{"compound": "FeB-type MnB", "space_group": "Pnma", "method": "Meep, on r2SCAN", "contrast of the reticle's dense line/space pattern [%]": 96.2, "mask's best-focus shift between two pitches [nm]": 6.2}
{"compound": "ordered Ta0.5Nb0.5N", "space_group": "P-6m2, #187", "method": "Meep, on r2SCAN", "contrast of the reticle's dense line/space pattern [%]": 98.8, "mask's best-focus shift between two pitches [nm]": 7.9}
{"compound": "BaIrO3 (barium iridate)", "space_group": "C2/c, #15", "method": "Meep, on r2SCAN", "contrast of the reticle's dense line/space pattern [%]": 100, "mask's best-focus shift between two pitches [nm]": 11.2}
{"compound": "tantalum iron boride TaFeB", "space_group": "P-62m, #189", "method": "Meep, on r2SCAN", "contrast of the reticle's dense line/space pattern [%]": 94.6, "mask's best-focus shift between two pitches [nm]": 6.5}
{"compound": "La9BiP6S2", "space_group": "R-3", "method": "Meep, on r2SCAN", "contrast of the reticle's dense line/space pattern [%]": 96.5, "mask's best-focus shift between two pitches [nm]": 5.6}
{"compound": "Dy-Sc-Hg compound DyScHg2", "space_group": "Fm-3m, #225", "method": "Meep, on r2SCAN", "contrast of the reticle's dense line/space pattern [%]": 93.2, "mask's best-focus shift between two pitches [nm]": 14.0}
{"compound": "mercury titanium selenide HgTiSe2", "space_group": "P-3m1, #164", "method": "Meep, on r2SCAN+rVV10", "contrast of the reticle's dense line/space pattern [%]": 95.0, "mask's best-focus shift between two pitches [nm]": 13.0}
{"compound": "RuBe3", "space_group": "P21/c", "method": "Meep, on r2SCAN with the gap of HSE06", "contrast of the reticle's dense line/space pattern [%]": 93.8, "mask's best-focus shift between two pitches [nm]": 6.7}
{"compound": "tantalum tungsten iron boride Ta2W2FeB4", "space_group": "C2/m, #12", "method": "Meep, on r2SCAN", "contrast of the reticle's dense line/space pattern [%]": 95.8, "mask's best-focus shift between two pitches [nm]": 5.7}
{"compound": "Hf-Rh-Ir compound HfRhIr2", "space_group": "P4/mmm, #123", "method": "Meep, on r2SCAN", "contrast of the reticle's dense line/space pattern [%]": 91.9, "mask's best-focus shift between two pitches [nm]": 10.6}
{"compound": "ReB3 (rhenium triboride)", "space_group": "P-6m2, #187", "method": "Meep, on r2SCAN", "contrast of the reticle's dense line/space pattern [%]": 98.8, "mask's best-focus shift between two pitches [nm]": 6.2}
{"compound": "Ba-Ir-Be compound BaIr4Be4", "space_group": "P42/n, #86", "method": "Meep, on r2SCAN", "contrast of the reticle's dense line/space pattern [%]": 96.8, "mask's best-focus shift between two pitches [nm]": 7.0}
{"compound": "rhenium ruthenium aluminum germanide ReRu2Al3Ge2", "space_group": "P4/mmm, #123", "method": "Meep, on r2SCAN", "contrast of the reticle's dense line/space pattern [%]": 94.6, "mask's best-focus shift between two pitches [nm]": 5.1}
{"compound": "CuTa4Se8", "space_group": "F-43m", "method": "Meep, on r2SCAN", "contrast of the reticle's dense line/space pattern [%]": 95.5, "mask's best-focus shift between two pitches [nm]": 5.3}
{"compound": "lanthanum ruthenium boride LaRuB4", "space_group": "Pbam, #55", "method": "Meep, on r2SCAN", "contrast of the reticle's dense line/space pattern [%]": 97.3, "mask's best-focus shift between two pitches [nm]": 5.6}
{"compound": "niobium iridium boride NbIr2B2", "space_group": "Cc, #9", "method": "Meep, on r2SCAN", "contrast of the reticle's dense line/space pattern [%]": 95.3, "mask's best-focus shift between two pitches [nm]": 5.3}